Task: estimate the PBE+D3(BJ) result for NaLi3Cl4 in Pm-3m.
Answer: energy relative to the composition-weighted average of NaCl and LiCl in their Fm-3m forms 36.76 meV atom⁻¹